- orthorhombic HfZr2C3 in Immm: DFT-PBEsol calculated density 8.746 g cm⁻³, nearest-neighbor distance averaged over all atoms 2.318 Å, unit-cell parameter a 3.289 Å, lattice parameter b 4.648 Å, unit-cell edge length c 9.862 Å, average distance from Zr to its 6 nearest neighbors 2.329 Å
- α-cristobalite GeO2 in P41212, (001) surface, 7.2 Å film: DFT-r2SCAN VBM depth below vacuum 8.33 eV
- rhombohedral ScIn2GaN4 in R-3m, (11-20)-oriented surface, 4.8 Å film: r2SCAN0 (remark: doubtful: the step to a band edge, which was taken from another method's bands, may not hold here) VBM depth below vacuum 5.02 eV
- monoclinic WMoS3Se in Pm, 2D sheet, 3 layers: optB86b-vdW (remark: doubtful) conduction band minimum below the vacuum level 5.21 eV